DFT results

crystal & symmetry & case & method & remark & result & experimental value \\
\hline
SrMgFeH6 & F-43m & - & SevenNet-0 (machine-learned potential) & - & lowest optical phonon at the zone centre (negative if imaginary) -488.7 cm⁻¹ & - \\
PbSrHf$_{2}$O$_{6}$ & I$\bar{4}$2m, tetragonal & - & MACE-MPA-0 (machine-learned potential) & - & lowest optical phonon at the zone centre (negative if imaginary) -78.90 cm⁻¹ & - \\
cotunnite-type strontium dihydride & Pnma, orthorhombic & - & PBE & - & lowest optical phonon at the zone centre (negative if imaginary) 74.65 cm⁻¹; mean electronic relative permittivity 4.090; long-wavelength refractive index (mean over directions) 2.022 & - \\
SnSi$_{4}$C$_{5}$ & P3m1, trigonal & - & PET-OMat-S (machine-learned potential) & - & lowest optical phonon at the zone centre (negative if imaginary) 105.6 cm⁻¹ & - \\
anatase-type zirconium oxide & - & - & PBE & - & lowest optical phonon at the zone centre (negative if imaginary) 132.8 cm⁻¹; mean electronic relative permittivity 4.437; long-wavelength refractive index (mean over directions) 2.107; birefringence (extraordinary less ordinary index) -0.048 & ZrO2 (baddeleyite, P21/c): size of the birefringence = 0.07 (single crystal, at 589 nm); ZrO2 (phase not stated): electronic permittivity = 4.8 (refractive index squared), refractive index = 2.1 (at 633 nm) \\
GaScO3 & R-3 & - & PBEsol & - & lowest optical phonon at the zone centre (negative if imaginary) 169.5 cm⁻¹ & - \\
Ti$_{2}$PN & P4/mmm, tetragonal & - & PET-OMat-S (machine-learned potential) & - & lowest optical phonon at the zone centre (negative if imaginary) -178.8 cm⁻¹ & - \\
In8TeSSe6 & R3m, no. 160 & -3% equibiaxial strain in (0001) & PBE+D3(BJ) & - & lowest optical phonon at the zone centre (negative if imaginary) 37.79 cm⁻¹ & - \\
SmMn$_{2}$Si$_{2}$ & I4/mmm, tetragonal & - & PBEsol & - & lowest optical phonon at the zone centre (negative if imaginary) 153.2 cm⁻¹ & - \\
nickel diarsenide & Fm$\bar{3}$m, cubic & +1.5% uniaxial strain parallel to [110] & MACE-MPA-0 (machine-learned potential) & - & lowest optical phonon at the zone centre (negative if imaginary) 127.3 cm⁻¹ & - \\
wurtzite magnesia & P6$_{3}$mc, hexagonal & - & PBEsol+U & - & lowest optical phonon at the zone centre (negative if imaginary) 192.3 cm⁻¹ & - \\
AlInN$_{2}$ & Cm, monoclinic & +1.5% equibiaxial strain in (001), other strain components zero & PBEsol & - & lowest optical phonon at the zone centre (negative if imaginary) 95.92 cm⁻¹ & - \\
chalcopyrite AgAlSe2 & I-42d & on the lattice of AgGaSe2 & MACE-MPA-0 (machine-learned potential) & - & lowest optical phonon at the zone centre (negative if imaginary) 26.84 cm⁻¹ & - \\
InGaAlP$_{3}$ & P3m1, trigonal & - & PET-MAD-S 1.6 (machine-learned potential) & - & lowest optical phonon at the zone centre (negative if imaginary) 58.59 cm⁻¹ & - \\
GeSi$_{3}$ & P3m1, trigonal & - & GFN1-xTB (tight binding) & - & lowest optical phonon at the zone centre (negative if imaginary) 76.71 cm⁻¹ & - \\
TaNb$_{3}$P$_{4}$ & C2, monoclinic & +3% equibiaxial strain in (001), other strain components zero & PBEsol & - & lowest optical phonon at the zone centre (negative if imaginary) 133.7 cm⁻¹ & - \\
hexagonal diamond elemental tin & P6$_{3}$/mmc, hexagonal & - & PBE & - & lowest optical phonon at the zone centre (negative if imaginary) 24.60 cm⁻¹ & - \\
Sc$_{3}$AlO$_{6}$ & Cm, monoclinic & - & MACE-MPA-0 (machine-learned potential) & - & lowest optical phonon at the zone centre (negative if imaginary) -59.19 cm⁻¹ & - \\
cadmium(II) chloride & P$\bar{3}$m1, trigonal & - & PBE+D3(BJ) & - & lowest optical phonon at the zone centre (negative if imaginary) 130.4 cm⁻¹; mean electronic relative permittivity 3.501; long-wavelength refractive index (mean over directions) 1.871; birefringence (extraordinary less ordinary index) -0.163 & CdCl2 (R-3m): refractive index = 1.85 (at 589 nm, middle principal value) \\
rock salt titanium monocarbide & Fm$\bar{3}$m, cubic & +1% uniaxial strain parallel to [001] & GFN1-xTB (tight binding) & - & lowest optical phonon at the zone centre (negative if imaginary) 350.3 cm⁻¹ & - \\
MgZnO$_{2}$ & R$\bar{3}$m, rhombohedral & +1.5% equibiaxial strain in (0001), other strain components zero & PET-OMat-S (machine-learned potential) & - & lowest optical phonon at the zone centre (negative if imaginary) 143.6 cm⁻¹ & - \\
Mg$_{4}$SSe$_{2}$Te & Pm, monoclinic & - & PET-OMat-S+D3(BJ) (machine-learned potential) & - & lowest optical phonon at the zone centre (negative if imaginary) 44.84 cm⁻¹ & - \\
Fe$_{6}$PtNi & P4/mmm, tetragonal & - & PET-OMat-S (machine-learned potential) & doubtful: it relaxed to a cell whose proportions differ from the given one's by over 8% & lowest optical phonon at the zone centre (negative if imaginary) 112.8 cm⁻¹ & - \\
BaLa$_{2}$HfO$_{6}$ & R32, rhombohedral & - & MACE-MPA-0 (machine-learned potential) & - & lowest optical phonon at the zone centre (negative if imaginary) -249.6 cm⁻¹ & - \\